Relaxed structures from a DFT study of Ge on Zr's site next to Ti on Zr's site in ZrO2 (P21/c)

They can include metastable forms and reference structures, such as a clean host or a free molecule. Learned potentials proposed many of the starting structures, and made any amorphous part.

A periodic cell (GeO96TiZr46, charge -2), relaxed in HSE06:
144
Lattice="-4.2653 -10.3944 -5.2491 4.2653 -10.3944 5.2491 -11.1837 5.1972 5.2491" pbc="T T T"
Zr -3.387 -10.185 -3.742
O -4.967 -9.079 -2.691
O -4.471 -6.557 -2.511
O -4.504 -11.719 -2.447
O -2.601 -9.486 -1.852
O -2.616 -14.691 -1.837
O -7.769 -9.508 -1.829
O -2.678 -4.258 -1.793
Zr -6.054 -10.612 -1.506
Zr -6.022 -5.392 -1.547
Zr -3.811 -13.205 -1.091
Zr -8.948 -8.015 -1.1
Zr -3.818 -8.029 -1.101
O -2.093 -17.318 -0.803
O -7.261 -12.094 -0.78
O -2.115 -12.086 -0.776
O -12.391 -6.902 -0.796
O -7.239 -6.904 -0.798
O -2.118 -6.894 -0.784
O -5.327 -3.898 -0.165
O -5.381 -14.328 -0.131
O -0.236 -14.295 -0.139
O -10.518 -9.135 -0.127
O -5.383 -9.134 -0.097
O -0.235 -9.13 -0.132
O -10.504 -3.933 -0.122
O -0.249 -3.95 -0.129
O -0.126 -19.382 0.052
O -10.064 -6.463 0.126
O -4.921 -6.453 0.102
O -4.932 -11.662 0.151
O -3.063 -3.501 0.737
O -3.059 -13.883 0.796
O -8.192 -8.695 0.791
O -3.057 -8.699 0.788
O -13.24 -3.575 0.765
O -8.177 -3.502 0.788
Zr -1.313 -17.996 1.099
Zr -6.505 -12.786 1.103
Zr -1.33 -12.795 1.126
Zr -11.649 -7.578 1.09
Zr -6.487 -7.579 1.087
Zr -1.35 -7.579 1.097
Zr -11.655 -2.377 1.103
Zr -6.463 -2.372 1.079
Zr -1.331 -2.366 1.093
Zr -4.24 -15.379 1.531
Zr 0.879 -15.35 1.513
Zr -9.408 -10.176 1.532
Zr 0.87 -10.187 1.506
Zr -9.397 -4.973 1.524
Zr -4.254 -4.971 1.487
Zr 0.91 -4.967 1.512
Zr -4.247 0.216 1.516
Zr -4.241 -10.185 1.552
O -2.54 -16.471 1.828
O -7.701 -11.301 1.848
O -2.534 -11.304 1.846
O -12.83 -6.11 1.849
O -7.692 -6.098 1.826
O -2.542 -6.085 1.819
O -7.695 -0.893 1.829
O -2.543 -0.898 1.837
O -5.807 -14.254 2.505
O -0.7 -14.314 2.461
O -5.818 -9.063 2.511
O -0.729 -9.076 2.474
O -10.966 -9.047 2.501
O -10.954 -3.86 2.506
O -5.812 -3.872 2.472
O -0.672 -3.856 2.49
O -5.824 1.336 2.496
O -5.35 -6.54 2.708
O -0.224 -6.537 2.744
O -5.343 -16.931 2.751
O -0.207 -11.825 2.785
O -10.513 -11.676 2.763
O -5.371 -11.729 2.764
O -10.5 -6.524 2.753
O -10.522 -1.334 2.761
O -5.371 -1.337 2.751
O -8.609 -14.698 3.407
O -3.487 -14.695 3.422
O 1.509 -9.553 3.403
O -8.628 -9.481 3.406
O -3.483 -9.517 3.424
O -8.631 -4.298 3.41
O -3.478 -4.283 3.374
O -8.655 0.908 3.405
Zr -6.929 -15.811 3.72
Zr -1.735 -10.656 3.729
Zr -12.083 -10.612 3.729
Zr -6.94 -10.621 3.736
Zr -12.093 -5.427 3.714
Zr -6.918 -5.422 3.704
Zr -1.787 -5.41 3.712
Zr -12.087 -0.221 3.731
Zr -6.95 -0.211 3.716
Zr -4.683 -8.022 4.137
Zr -4.692 -2.828 4.148
Zr -9.887 2.436 4.135
Zr -9.859 -13.251 4.156
Ti 0.572 -13.274 4.202
Zr -4.687 -13.213 4.158
Zr -9.832 -8.009 4.152
Zr 0.444 -8.009 4.155
Zr -9.836 -2.825 4.152
O -2.977 -6.901 4.438
O 2.017 -12.199 4.455
O -8.152 -12.079 4.479
O -2.991 -12.091 4.465
O -8.133 -6.89 4.458
O -8.141 -1.697 4.451
O -6.256 -9.128 5.132
O -1.114 -9.127 5.122
O -6.265 -3.932 5.092
O -5.794 -6.448 5.292
O -5.808 -11.657 5.383
O -10.962 -11.595 5.365
O -0.657 -11.647 5.386
O -10.971 -6.465 5.37
O -0.657 -6.457 5.368
O -10.96 -1.269 5.369
O -5.805 -1.264 5.374
O -10.86 3.786 5.533
O -9.076 -8.707 6.031
O -3.933 -8.682 6.033
O 1.211 -8.684 6.046
O -9.086 -3.506 6.046
O -3.916 -3.516 6.008
O -9.045 1.654 6.021
Zr -7.34 -7.567 6.346
Zr -2.227 -7.571 6.347
Zr -7.361 -2.374 6.355
Zr -5.138 -10.163 6.789
Zr -5.16 -4.997 6.791
O -8.607 -11.296 7.118
O -8.608 -6.122 7.061
O -3.373 -6.063 7.061
O -8.587 -0.908 7.094
O -6.583 -3.75 7.682
O -6.763 -9.103 7.757
O -6.059 -6.666 7.824
Ge -8.12 -5.453 8.872

A periodic cell (GeO96TiZr46, charge -3, net moment 1 μB), relaxed in HSE06:
144
Lattice="-4.2653 -10.3944 -5.2491 4.2653 -10.3944 5.2491 -11.1837 5.1972 5.2491" pbc="T T T"
Zr -3.383 -10.177 -3.739
O -4.967 -9.081 -2.684
O -4.504 -11.721 -2.45
O -4.48 -6.552 -2.509
O -2.598 -9.484 -1.852
O -2.611 -14.674 -1.842
O -7.775 -9.506 -1.828
O -2.631 -4.335 -1.828
Zr -6.058 -10.612 -1.513
Zr -6.048 -5.425 -1.539
Zr -3.824 -13.212 -1.101
Zr -8.961 -8.022 -1.097
Zr -3.817 -8.027 -1.095
O -2.128 -17.285 -0.784
O -7.263 -12.098 -0.784
O -2.127 -12.076 -0.78
O -12.386 -6.907 -0.798
O -7.249 -6.91 -0.792
O -2.11 -6.911 -0.787
O -5.381 -14.327 -0.131
O -0.247 -14.296 -0.126
O -10.522 -9.137 -0.124
O -5.402 -9.134 -0.097
O -0.223 -9.119 -0.148
O -0.241 -3.961 -0.12
O -10.49 -3.935 -0.131
O -5.394 -3.936 -0.122
O -0.11 -19.364 0.07
O -4.94 -11.66 0.144
O -10.065 -6.467 0.127
O -4.923 -6.464 0.111
O -3.058 -13.891 0.788
O -8.2 -8.69 0.797
O -3.078 -8.697 0.786
O -13.22 -3.587 0.757
O -8.191 -3.483 0.803
O -3.054 -3.522 0.794
Zr -1.33 -17.996 1.082
Zr -6.509 -12.787 1.1
Zr -1.355 -12.772 1.1
Zr -11.66 -7.584 1.093
Zr -6.489 -7.582 1.097
Zr -1.337 -7.585 1.113
Zr -11.637 -2.388 1.09
Zr -6.486 -2.364 1.097
Zr -1.324 -2.365 1.09
Zr -4.248 -15.382 1.521
Zr 0.898 -15.369 1.517
Zr -9.415 -10.175 1.542
Zr -4.258 -10.181 1.541
Zr 0.85 -10.145 1.525
Zr -9.399 -4.978 1.523
Zr -4.241 -4.98 1.525
Zr 0.897 -4.991 1.523
Zr -4.236 0.24 1.499
O -2.542 -16.464 1.842
O -7.701 -11.29 1.844
O -2.582 -11.314 1.842
O -7.691 -6.092 1.825
O -2.554 -6.116 1.841
O -7.7 -0.883 1.829
O -2.548 -0.899 1.843
O -12.824 -6.107 1.854
O -0.82 -9.113 2.408
O -5.803 -14.253 2.5
O -0.684 -14.28 2.492
O -5.835 -9.059 2.517
O -10.964 -9.034 2.507
O -10.95 -3.864 2.5
O -5.814 -3.869 2.491
O -0.671 -3.864 2.5
O -5.825 1.335 2.499
O -0.253 -11.765 2.732
O -5.363 -6.543 2.724
O -0.202 -6.539 2.728
O -10.509 -1.341 2.748
O -5.377 -1.34 2.746
O -5.335 -16.934 2.753
O -10.509 -11.661 2.771
O -5.379 -11.728 2.761
O -10.494 -6.518 2.755
O -8.601 -14.706 3.414
O -3.488 -14.694 3.428
O 1.384 -9.57 3.439
O -8.632 -9.479 3.416
O -3.514 -9.514 3.428
O -8.631 -4.298 3.41
O -3.48 -4.314 3.408
O -8.656 0.909 3.408
Zr -6.925 -15.818 3.716
Zr -12.104 -10.625 3.741
Zr -6.941 -10.615 3.737
Zr -1.75 -10.571 3.715
Zr -1.743 -5.459 3.715
Zr -12.085 -5.42 3.714
Zr -6.925 -5.417 3.715
Zr -12.087 -0.231 3.725
Zr -6.947 -0.209 3.715
Zr -4.685 -2.84 4.146
Zr -9.893 2.439 4.145
Zr -9.853 -13.248 4.155
Zr -4.673 -13.201 4.152
Zr 0.447 -13.226 4.154
Zr -9.845 -8.007 4.16
Zr -4.697 -8.012 4.155
Ti 0.486 -7.998 4.233
Zr -9.832 -2.818 4.15
O -2.987 -6.908 4.448
O -8.131 -1.698 4.444
O 2.123 -12.156 4.479
O -8.141 -12.088 4.464
O -2.976 -12.085 4.464
O -8.143 -6.884 4.468
O -6.267 -9.123 5.141
O -1.107 -9.113 5.124
O -6.263 -3.934 5.096
O -5.806 -6.446 5.306
O -0.654 -11.653 5.37
O -10.957 -11.598 5.361
O -5.8 -11.649 5.374
O -10.985 -6.456 5.363
O -0.655 -6.446 5.376
O -10.948 -1.277 5.359
O -5.8 -1.26 5.375
O -10.836 3.797 5.539
O -9.083 -8.706 6.036
O -3.933 -8.683 6.037
O -9.073 -3.496 6.049
O -3.918 -3.508 6.018
O -9.046 1.655 6.025
O 1.224 -8.689 6.057
Zr -2.202 -7.576 6.327
Zr -7.362 -7.545 6.37
Zr -7.354 -2.366 6.357
Zr -5.147 -10.15 6.791
Zr -5.154 -4.999 6.802
O -8.591 -11.32 7.086
O -8.648 -6.129 7.083
O -3.365 -6.064 7.061
O -8.571 -0.895 7.09
O -6.545 -3.719 7.674
O -6.762 -9.098 7.761
O -6.068 -6.656 7.835
Ge -8.185 -5.409 8.916

A periodic cell (GeO96TiZr46, charge -2), relaxed in DD-r2SCAN (20.6% exact exchange):
144
Lattice="-4.2734 -10.3983 -5.2344 4.2734 -10.3983 5.2344 -11.1317 5.1992 5.2344" pbc="T T T"
Zr -3.396 -10.193 -3.734
O -4.972 -9.077 -2.677
O -4.463 -6.558 -2.508
O -4.497 -11.723 -2.446
O -2.636 -14.72 -1.808
O -7.773 -9.535 -1.806
O -2.619 -9.51 -1.827
O -2.695 -4.276 -1.767
Zr -6.043 -10.61 -1.501
Zr -6.014 -5.39 -1.541
Zr -3.808 -13.203 -1.088
Zr -8.93 -8.013 -1.097
Zr -3.815 -8.025 -1.098
O -2.073 -17.354 -0.824
O -7.227 -12.121 -0.798
O -2.097 -12.112 -0.794
O -12.342 -6.926 -0.81
O -7.206 -6.93 -0.817
O -2.102 -6.917 -0.8
O -5.324 -3.9 -0.162
O -5.373 -14.335 -0.123
O -0.245 -14.301 -0.128
O -10.496 -9.14 -0.119
O -5.375 -9.139 -0.091
O -0.245 -9.133 -0.126
O -0.257 -3.952 -0.121
O -10.482 -3.934 -0.115
O -0.129 -19.387 0.059
O -4.911 -11.664 0.146
O -10.028 -6.463 0.119
O -4.902 -6.452 0.097
O -3.074 -3.472 0.749
O -3.067 -13.861 0.817
O -8.182 -8.675 0.807
O -3.064 -8.676 0.807
O -13.212 -3.556 0.783
O -8.166 -3.48 0.804
Zr -1.306 -18.007 1.097
Zr -6.483 -12.795 1.1
Zr -1.323 -12.804 1.123
Zr -11.611 -7.585 1.088
Zr -6.464 -7.585 1.086
Zr -1.343 -7.584 1.094
Zr -11.617 -2.38 1.1
Zr -6.439 -2.378 1.074
Zr -1.326 -2.371 1.087
Zr -4.225 -15.388 1.525
Zr 0.881 -15.359 1.513
Zr -9.378 -10.183 1.528
Zr -4.225 -10.192 1.547
Zr 0.867 -10.195 1.502
Zr -9.367 -4.978 1.52
Zr -4.235 -4.974 1.481
Zr 0.909 -4.973 1.509
Zr -4.232 0.211 1.51
O -2.508 -16.448 1.799
O -7.658 -11.282 1.823
O -2.5 -11.28 1.82
O -12.774 -6.091 1.827
O -7.648 -6.078 1.803
O -2.51 -6.06 1.793
O -7.65 -0.872 1.805
O -2.514 -0.874 1.811
O -5.789 -14.255 2.505
O -0.69 -14.308 2.47
O -5.799 -9.062 2.51
O -0.723 -9.073 2.473
O -10.935 -9.047 2.503
O -10.921 -3.859 2.506
O -5.792 -3.87 2.47
O -0.669 -3.852 2.489
O -5.807 1.34 2.496
O -5.311 -16.938 2.737
O -10.453 -6.527 2.74
O -5.317 -6.543 2.697
O -0.206 -6.54 2.731
O -10.476 -1.335 2.748
O -5.338 -1.338 2.735
O -0.191 -11.833 2.772
O -10.466 -11.677 2.75
O -5.339 -11.733 2.751
O -8.586 -14.723 3.417
O -3.482 -14.724 3.433
O 1.485 -9.599 3.423
O -8.604 -9.5 3.412
O -3.475 -9.541 3.433
O -8.609 -4.319 3.419
O -3.471 -4.304 3.382
O -8.631 0.888 3.413
Zr -6.895 -15.811 3.71
Zr -1.717 -10.652 3.72
Zr -12.034 -10.611 3.72
Zr -6.906 -10.619 3.725
Zr -12.045 -5.422 3.703
Zr -6.883 -5.417 3.695
Zr -1.766 -5.405 3.702
Zr -12.042 -0.212 3.722
Zr -6.915 -0.206 3.706
Zr -9.821 -13.251 4.145
Zr -4.661 -13.212 4.147
Zr -9.791 -8.006 4.142
Zr -4.655 -8.018 4.125
Zr 0.457 -8.007 4.144
Zr -9.796 -2.818 4.14
Zr -4.665 -2.823 4.137
Zr -9.844 2.442 4.124
Ti 0.563 -13.27 4.18
O 2.039 -12.219 4.415
O -8.098 -12.1 4.45
O -2.95 -12.116 4.432
O -8.083 -6.906 4.434
O -2.936 -6.924 4.407
O -8.087 -1.717 4.422
O -6.226 -9.132 5.124
O -1.101 -9.135 5.115
O -6.236 -3.934 5.083
O -10.905 -11.597 5.345
O -0.627 -6.458 5.346
O -5.753 -6.447 5.274
O -10.903 -1.266 5.349
O -5.762 -11.658 5.362
O -0.621 -11.658 5.358
O -10.914 -6.464 5.351
O -5.761 -1.263 5.352
O -10.799 3.784 5.516
O -9.04 -8.691 6.031
O -3.914 -8.664 6.033
O 1.211 -8.662 6.05
O -3.897 -3.497 6.007
O -9.009 1.672 6.023
O -9.055 -3.488 6.052
Zr -7.294 -7.574 6.331
Zr -2.197 -7.577 6.33
Zr -7.315 -2.378 6.339
Zr -5.099 -10.171 6.769
Zr -5.124 -5.001 6.777
O -8.548 -6.107 7.041
O -3.323 -6.043 7.024
O -8.544 -11.28 7.083
O -8.521 -0.886 7.058
O -6.721 -9.104 7.741
O -6.535 -3.742 7.664
O -6.003 -6.675 7.797
Ge -8.101 -5.472 8.855

A periodic cell (GeO96TiZr46, charge -3, net moment 1 μB), relaxed in DD-r2SCAN (20.6% exact exchange):
144
Lattice="-4.2734 -10.3983 -5.2344 4.2734 -10.3983 5.2344 -11.1317 5.1992 5.2344" pbc="T T T"
Zr -3.388 -10.185 -3.73
O -4.97 -9.08 -2.671
O -4.469 -6.556 -2.508
O -4.495 -11.724 -2.449
O -2.628 -14.702 -1.815
O -7.776 -9.533 -1.804
O -2.613 -9.509 -1.827
O -2.647 -4.358 -1.803
Zr -6.045 -10.61 -1.508
Zr -6.035 -5.421 -1.534
Zr -3.819 -13.21 -1.097
Zr -8.94 -8.02 -1.095
Zr -3.811 -8.024 -1.092
O -2.113 -17.319 -0.805
O -7.227 -12.125 -0.801
O -2.107 -12.103 -0.797
O -12.336 -6.931 -0.812
O -7.214 -6.936 -0.811
O -2.09 -6.935 -0.804
O -5.373 -14.334 -0.125
O -0.253 -14.304 -0.119
O -10.498 -9.142 -0.117
O -5.392 -9.139 -0.091
O -0.231 -9.123 -0.141
O -0.247 -3.964 -0.112
O -10.467 -3.937 -0.125
O -5.386 -3.939 -0.117
O -0.109 -19.368 0.077
O -4.918 -11.662 0.138
O -10.026 -6.466 0.12
O -4.902 -6.463 0.106
O -3.065 -13.87 0.807
O -8.189 -8.67 0.813
O -3.081 -8.674 0.805
O -13.189 -3.568 0.775
O -8.18 -3.461 0.819
O -3.059 -3.494 0.808
Zr -1.324 -18.008 1.08
Zr -6.484 -12.795 1.098
Zr -1.346 -12.782 1.097
Zr -11.62 -7.59 1.092
Zr -6.465 -7.588 1.094
Zr -1.327 -7.589 1.11
Zr -11.595 -2.391 1.087
Zr -6.462 -2.369 1.094
Zr -1.313 -2.368 1.087
Zr -4.232 -15.393 1.515
Zr 0.899 -15.381 1.513
Zr -9.383 -10.182 1.538
Zr -4.24 -10.187 1.537
Zr 0.849 -10.152 1.522
Zr -9.367 -4.983 1.518
Zr -4.224 -4.983 1.519
Zr 0.899 -4.998 1.52
Zr -4.22 0.235 1.495
O -2.51 -16.444 1.814
O -7.655 -11.272 1.819
O -2.55 -11.291 1.816
O -12.765 -6.089 1.831
O -7.646 -6.072 1.801
O -2.521 -6.09 1.813
O -7.654 -0.861 1.804
O -2.518 -0.878 1.818
O -0.808 -9.105 2.414
O -5.783 -14.255 2.498
O -0.679 -14.282 2.492
O -5.814 -9.058 2.515
O -10.931 -9.036 2.508
O -10.915 -3.863 2.5
O -5.795 -3.866 2.489
O -0.665 -3.859 2.498
O -5.805 1.339 2.497
O -5.301 -16.942 2.738
O -0.238 -11.772 2.717
O -5.345 -11.733 2.747
O -10.445 -6.522 2.741
O -5.33 -6.545 2.712
O -0.186 -6.542 2.715
O -10.46 -1.342 2.735
O -5.343 -1.341 2.732
O -10.462 -11.663 2.758
O -8.576 -14.731 3.423
O -3.482 -14.724 3.438
O -8.607 -9.499 3.424
O -3.505 -9.538 3.438
O -8.608 -4.32 3.419
O -3.472 -4.334 3.415
O -8.631 0.889 3.415
O 1.368 -9.613 3.457
Zr -6.889 -15.818 3.705
Zr -12.054 -10.624 3.731
Zr -6.905 -10.613 3.726
Zr -1.73 -10.57 3.707
Ge 2.979 -10.616 3.659
Zr -1.723 -5.452 3.704
Zr -12.035 -5.416 3.703
Zr -6.889 -5.413 3.706
Zr -12.037 -0.225 3.715
Zr -6.91 -0.204 3.705
Zr -9.812 -13.247 4.143
Zr -4.645 -13.201 4.139
Zr 0.458 -13.226 4.139
Zr -4.668 -8.009 4.143
Zr -9.789 -2.813 4.138
Zr -4.657 -2.834 4.135
Zr -9.848 2.444 4.134
Zr -9.802 -8.005 4.15
Ti 0.497 -7.999 4.218
O 2.153 -12.181 4.438
O -8.083 -12.11 4.433
O -2.934 -12.113 4.43
O -8.09 -6.902 4.444
O -2.947 -6.929 4.416
O -8.075 -1.719 4.413
O -6.237 -9.126 5.133
O -1.092 -9.117 5.114
O -6.233 -3.936 5.087
O -0.624 -11.655 5.348
O -10.9 -11.601 5.339
O -10.925 -6.454 5.344
O -5.764 -6.446 5.288
O -10.889 -1.275 5.339
O -5.752 -11.649 5.352
O -0.624 -6.448 5.351
O -5.755 -1.259 5.354
O -10.775 3.798 5.519
O -9.049 -8.687 6.039
O -3.912 -8.664 6.036
O -3.897 -3.489 6.018
O -9.008 1.673 6.027
O 1.228 -8.673 6.06
O -9.038 -3.48 6.051
Zr -2.17 -7.582 6.308
Zr -7.307 -2.371 6.34
Zr -7.315 -7.552 6.356
Zr -5.105 -10.158 6.771
Zr -5.115 -5.004 6.785
O -8.523 -11.301 7.048
O -3.314 -6.045 7.023
O -8.583 -6.111 7.062
O -8.505 -0.875 7.052
O -6.718 -9.098 7.744
O -6.496 -3.713 7.655
O -6.012 -6.664 7.811

A periodic cell (GeO96TiZr46, charge -2), relaxed in r2SCAN:
144
Lattice="-4.2817 -10.4501 -5.2588 4.2817 -10.4501 5.2588 -11.1779 5.2251 5.2588" pbc="T T T"
Zr -3.406 -10.241 -3.753
O -4.989 -9.122 -2.694
O -4.505 -11.783 -2.458
O -4.472 -6.592 -2.519
O -2.643 -14.797 -1.811
O -7.798 -9.585 -1.808
O -2.628 -9.563 -1.83
O -2.7 -4.307 -1.771
Zr -6.061 -10.667 -1.506
Zr -6.03 -5.421 -1.545
Zr -3.822 -13.274 -1.096
Zr -8.962 -8.057 -1.104
Zr -3.828 -8.07 -1.105
O -2.079 -17.442 -0.832
O -7.251 -12.186 -0.808
O -2.103 -12.177 -0.804
O -12.385 -6.965 -0.819
O -7.23 -6.967 -0.826
O -2.106 -6.956 -0.809
O -5.347 -3.92 -0.162
O -5.395 -14.407 -0.125
O -0.25 -14.376 -0.129
O -10.537 -9.186 -0.12
O -5.398 -9.185 -0.093
O -0.249 -9.18 -0.128
O -10.525 -3.955 -0.117
O -0.26 -3.973 -0.122
O -0.142 -19.495 0.047
O -4.925 -11.721 0.146
O -10.06 -6.494 0.121
O -4.916 -6.483 0.099
O -3.079 -13.926 0.826
O -8.213 -8.714 0.817
O -3.076 -8.715 0.816
O -13.268 -3.566 0.794
O -8.198 -3.494 0.813
O -3.086 -3.484 0.763
Zr -1.311 -18.093 1.104
Zr -6.505 -12.854 1.107
Zr -1.327 -12.863 1.13
Zr -11.651 -7.618 1.096
Zr -6.486 -7.618 1.093
Zr -1.346 -7.617 1.101
Zr -11.658 -2.388 1.107
Zr -6.46 -2.385 1.081
Zr -1.331 -2.378 1.093
Zr -4.243 -15.461 1.531
Zr 0.881 -15.431 1.519
Zr -9.415 -10.229 1.533
Zr 0.869 -10.239 1.508
Zr -9.404 -4.998 1.525
Zr -4.254 -4.992 1.486
Zr 0.908 -4.993 1.514
Zr -4.251 0.217 1.516
Zr -4.244 -10.238 1.551
O -2.518 -16.527 1.802
O -7.686 -11.335 1.826
O -2.511 -11.332 1.823
O -12.82 -6.116 1.828
O -7.677 -6.104 1.805
O -2.521 -6.086 1.796
O -7.679 -0.873 1.808
O -2.524 -0.872 1.814
O -0.697 -14.376 2.483
O -5.817 -14.326 2.515
O -10.98 -9.093 2.514
O -5.827 -9.107 2.52
O -0.731 -9.116 2.485
O -10.967 -3.877 2.516
O -5.821 -3.888 2.482
O -0.678 -3.871 2.501
O -5.833 1.348 2.507
O -5.337 -6.577 2.711
O -0.207 -6.573 2.745
O -5.357 -1.346 2.749
O -5.331 -17.023 2.75
O -0.192 -11.89 2.786
O -5.358 -11.793 2.764
O -10.504 -11.74 2.763
O -10.491 -6.561 2.754
O -10.513 -1.342 2.762
O -8.625 -14.8 3.439
O -8.641 -9.554 3.435
O 1.492 -9.642 3.441
O -8.645 -4.345 3.441
O -3.49 -4.331 3.405
O -8.667 0.889 3.435
O -3.499 -14.801 3.454
O -3.493 -9.591 3.454
Zr -6.923 -15.895 3.729
Zr -12.08 -10.669 3.739
Zr -6.933 -10.677 3.745
Zr -1.726 -10.708 3.739
Zr -12.09 -5.454 3.723
Zr -6.911 -5.449 3.714
Zr -1.775 -5.437 3.722
Zr -12.087 -0.218 3.742
Zr -6.943 -0.212 3.725
Zr -4.679 -8.063 4.142
Zr -9.887 2.449 4.141
Zr -9.864 -13.321 4.162
Zr -4.685 -13.283 4.164
Ti 0.559 -13.337 4.193
Zr -9.833 -8.051 4.159
Zr 0.451 -8.051 4.161
Zr -9.838 -2.837 4.157
Zr -4.689 -2.842 4.154
O 2.055 -12.284 4.433
O -2.966 -12.18 4.448
O -2.952 -6.961 4.423
O -8.115 -6.948 4.446
O -8.121 -1.731 4.437
O -8.131 -12.166 4.464
O -6.258 -9.179 5.146
O -1.115 -9.18 5.138
O -6.268 -3.955 5.108
O -5.776 -6.479 5.302
O -10.945 -11.658 5.372
O -5.786 -11.715 5.388
O -0.627 -11.713 5.384
O -10.956 -6.496 5.378
O -0.634 -6.489 5.373
O -10.944 -1.272 5.375
O -5.786 -1.269 5.379
O -10.845 3.811 5.534
O -3.92 -3.51 6.043
O -9.081 -8.731 6.064
O -3.936 -8.704 6.067
O 1.206 -8.701 6.083
O -9.095 -3.501 6.084
O -9.051 1.687 6.059
Zr -7.328 -7.608 6.362
Zr -2.211 -7.61 6.362
Zr -7.349 -2.385 6.37
Zr -5.127 -10.218 6.799
Zr -5.154 -5.021 6.805
O -8.581 -11.333 7.11
O -8.584 -6.132 7.061
O -3.347 -6.072 7.053
O -8.56 -0.887 7.085
O -6.583 -3.769 7.704
O -6.757 -9.146 7.777
O -6.039 -6.7 7.843
Ge -8.123 -5.497 8.895

A periodic cell (GeO96TiZr46, charge -3, net moment 1 μB), relaxed in r2SCAN:
144
Lattice="-4.2817 -10.4501 -5.2588 4.2817 -10.4501 5.2588 -11.1779 5.2251 5.2588" pbc="T T T"
Zr -3.399 -10.232 -3.75
O -4.988 -9.124 -2.69
O -4.502 -11.783 -2.461
O -4.479 -6.59 -2.519
O -2.634 -14.777 -1.819
O -7.799 -9.58 -1.811
O -2.623 -9.561 -1.829
O -2.655 -4.384 -1.806
Zr -6.062 -10.667 -1.513
Zr -6.052 -5.452 -1.539
Zr -3.832 -13.281 -1.104
Zr -8.973 -8.064 -1.102
Zr -3.825 -8.067 -1.1
O -2.127 -17.406 -0.816
O -7.251 -12.188 -0.81
O -2.112 -12.168 -0.807
O -12.379 -6.969 -0.821
O -7.238 -6.973 -0.819
O -2.096 -6.973 -0.813
O -5.394 -14.408 -0.126
O -0.258 -14.378 -0.12
O -10.539 -9.188 -0.118
O -5.414 -9.185 -0.094
O -0.237 -9.169 -0.139
O -10.51 -3.958 -0.125
O -5.408 -3.959 -0.118
O -0.251 -3.984 -0.113
O -0.124 -19.476 0.062
O -4.931 -11.719 0.139
O -10.059 -6.497 0.121
O -4.915 -6.494 0.108
O -3.076 -13.935 0.817
O -8.218 -8.711 0.821
O -3.092 -8.713 0.814
O -13.247 -3.576 0.786
O -8.211 -3.475 0.828
O -3.071 -3.508 0.818
Zr -1.332 -18.094 1.084
Zr -6.506 -12.855 1.105
Zr -1.349 -12.84 1.105
Zr -11.661 -7.623 1.099
Zr -6.487 -7.621 1.101
Zr -1.33 -7.622 1.118
Zr -11.637 -2.398 1.095
Zr -6.484 -2.377 1.101
Zr -1.318 -2.375 1.094
Zr -4.25 -15.465 1.52
Zr 0.897 -15.452 1.519
Zr -9.42 -10.229 1.542
Zr -4.258 -10.233 1.541
Zr 0.851 -10.196 1.529
Zr -9.405 -5.004 1.523
Zr -4.242 -5.004 1.525
Zr 0.897 -5.017 1.525
Zr -4.24 0.241 1.5
O -2.52 -16.523 1.817
O -7.684 -11.325 1.823
O -2.557 -11.341 1.818
O -12.811 -6.112 1.833
O -7.675 -6.099 1.805
O -2.531 -6.119 1.819
O -7.683 -0.863 1.808
O -2.526 -0.876 1.82
O -0.811 -9.144 2.435
O -0.687 -14.351 2.503
O -5.811 -14.326 2.51
O -10.976 -9.082 2.518
O -5.841 -9.103 2.525
O -10.962 -3.881 2.512
O -5.822 -3.886 2.5
O -0.675 -3.877 2.509
O -5.833 1.346 2.509
O -0.236 -11.827 2.733
O -5.349 -6.579 2.726
O -0.179 -6.572 2.728
O -10.498 -1.349 2.748
O -5.361 -1.349 2.745
O -5.322 -17.027 2.752
O -5.364 -11.793 2.76
O -10.499 -11.727 2.771
O -10.484 -6.556 2.755
O -8.615 -14.807 3.444
O -8.643 -9.551 3.445
O -3.488 -4.36 3.436
O -8.644 -4.346 3.44
O -8.666 0.89 3.437
O -3.499 -14.801 3.46
O 1.377 -9.65 3.479
O -3.522 -9.59 3.459
Zr -6.918 -15.902 3.725
Zr -12.103 -10.684 3.749
Zr -6.931 -10.671 3.746
Zr -1.74 -10.627 3.728
Zr -1.728 -5.489 3.725
Zr -12.081 -5.448 3.724
Zr -6.917 -5.445 3.725
Zr -12.083 -0.23 3.735
Zr -6.937 -0.21 3.724
Zr -9.855 -13.317 4.16
Zr -4.67 -13.272 4.156
Zr 0.455 -13.294 4.158
Zr -9.845 -8.05 4.167
Zr -4.693 -8.054 4.161
Ti 0.49 -8.049 4.226
Zr -4.679 -2.855 4.152
Zr -9.831 -2.832 4.156
Zr -9.891 2.451 4.151
O -8.118 -12.174 4.449
O -2.949 -12.177 4.445
O -2.964 -6.966 4.434
O -8.109 -1.732 4.428
O 2.16 -12.247 4.457
O -8.123 -6.942 4.457
O -1.106 -9.162 5.137
O -6.263 -3.958 5.112
O -6.269 -9.173 5.155
O -5.787 -6.479 5.317
O -10.945 -11.663 5.365
O -5.777 -11.707 5.378
O -0.63 -11.711 5.374
O -10.966 -6.486 5.371
O -0.627 -6.483 5.379
O -10.93 -1.281 5.364
O -5.779 -1.265 5.38
O -10.819 3.824 5.54
O -9.091 -8.727 6.072
O -3.934 -8.706 6.07
O 1.217 -8.708 6.084
O -9.077 -3.494 6.081
O -3.919 -3.502 6.052
O -9.05 1.688 6.061
Zr -2.183 -7.615 6.34
Zr -7.349 -7.585 6.386
Zr -7.34 -2.379 6.37
Zr -5.134 -10.204 6.8
Zr -5.145 -5.025 6.814
O -8.562 -11.353 7.076
O -8.62 -6.135 7.084
O -3.338 -6.074 7.053
O -8.543 -0.875 7.079
O -6.544 -3.741 7.695
O -6.755 -9.141 7.781
O -6.047 -6.69 7.855
Ge -8.172 -5.445 8.935
